Simulation summary

Compound	Symmetry	System	Functional	Remark	Result
Ba2AgIn2O6	C2/m	-	r2SCAN meta-GGA	-	optical reflectivity at a wavelength of 589 nm 14.10 %; index of refraction at 589 nm 2.194; imaginary refractive index (589 nm) 0.127; index of refraction at 193 nm 1.881; imaginary refractive index (193 nm) 0.614
Al₂GaHf₃Ir₂Pd	#38	-	MS-PBEl	-	optical reflectivity at a wavelength of 589 nm 53.11 %; imaginary refractive index (589 nm) 3.086; index of refraction at 193 nm 1.424; imaginary refractive index (193 nm) 2.484
GaIn₂N₃Sc₉	#164	-	r2SCAN meta-GGA	-	optical reflectivity at a wavelength of 589 nm 45.24 %; index of refraction at 589 nm 3.276; imaginary refractive index (589 nm) 2.376; index of refraction at 193 nm 1.204; imaginary refractive index (193 nm) 2.055
Cu₅NiPt₄	#123	biaxially strained by +2% in the (001) plane	r2SCAN meta-GGA	-	optical reflectivity at a wavelength of 589 nm 61.08 %; index of refraction at 589 nm 2.295; index of refraction at 193 nm 1.378; imaginary refractive index (193 nm) 1.607
Zr4GeCdC2	P-6m2	-	MS-B86bl	-	optical reflectivity at a wavelength of 589 nm 51.44 %; index of refraction at 589 nm 2.522; imaginary refractive index (589 nm) 2.893; index of refraction at 193 nm 1.792; imaginary refractive index (193 nm) 2.305
Ga₂HgRhSr	#123	-	DFT (PBEsol)	-	optical reflectivity at a wavelength of 589 nm 48.00 %; index of refraction at 589 nm 3.165; index of refraction at 193 nm 0.985; imaginary refractive index (193 nm) 1.739
W2Ru	I4/mmm	-	r2SCAN meta-GGA	doubtful: two programs disagree under PBEsol	optical reflectivity at a wavelength of 589 nm 57.37 %; imaginary refractive index (589 nm) 3.484; imaginary refractive index (193 nm) 3.334
SrMoO3	I4/mcm	-	vdW-DF2	-	optical reflectivity at a wavelength of 589 nm 59.40 %; index of refraction at 589 nm 0.207; imaginary refractive index (589 nm) 0.763; index of refraction at 193 nm 2.143; imaginary refractive index (193 nm) 0.757
CaCoNiGa2	P42/mmc	on the lattice of CaCoNiSi2	DFT (PBEsol)	-	optical reflectivity at a wavelength of 589 nm 54.49 %; index of refraction at 589 nm 2.508; imaginary refractive index (589 nm) 3.121; index of refraction at 193 nm 1.738; imaginary refractive index (193 nm) 1.582
GePdTi	#62	biaxially strained by -0.5% in the (100) plane	DFT (PBEsol)	-	optical reflectivity at a wavelength of 589 nm 55.02 %; index of refraction at 589 nm 3.313; imaginary refractive index (589 nm) 3.295; index of refraction at 193 nm 1.546; imaginary refractive index (193 nm) 2.021
anti-CdI2-type CTa₂	-	+3.38% [1-100]/[0001] shear strain	r2SCAN meta-GGA	doubtful: two programs disagree under PBEsol	optical reflectivity at a wavelength of 589 nm 51.35 %; imaginary refractive index (589 nm) 2.913; imaginary refractive index (193 nm) 2.199
F₆PdZr	#148	at p = 4.5 GPa	DFT (PBEsol)	-	optical reflectivity at a wavelength of 589 nm 5.109 %; index of refraction at 589 nm 1.584; imaginary refractive index (589 nm) 0.009; index of refraction at 193 nm 1.547; imaginary refractive index (193 nm) 0.170